Formula & Space group & System & Method & Remark & Result \\
\hline
V2Ni2O7 & No. 15 & on the lattice of Zn2V2O7 & PBEsol & doubtful: the gap is so narrow that the bands may be inverted & m_e* 2.57 m0 \\
CrCuBaAs2 & No. 119 & spins up-up-down & HISS & - & net magnetization 0.2 μB per atom \\
Cd3Mg2Se4Te & No. 44 & - & PBEsol & - & m_e* 0.11 m0 \\
As4SnS8 & No. 216 & at 4.5 GPa & r2SCAN & - & lattice constant a 10.42 angstrom; ρ 3.963 g cm⁻³; average nearest-neighbor distance ⟨d_NN⟩ 2.401 angstrom; average distance from the Sn site to its 4 nearest neighbors 2.360 angstrom \\